vdW-DF-cx predicts that BSnN2Cl (I-4m2) (remark: doubtful) has a hole mass (harmonic mean over directions) of 1.512 m_e.